ZrTiFe2 [P4/mmm], (110) surface, 10.7 Å film / r2SCAN (remark: doubtful) / surface energy: 1.78 J/m²
Zr2TiS3Se3, Sn at the Zr position (Sn_Zr) (next to 3 S and 3 Se) in a sheet, substitution level 1/6 / HSE06 (remark: doubtful: it includes the strain energy of another functional's geometry) / substitution energy: 4.21 eV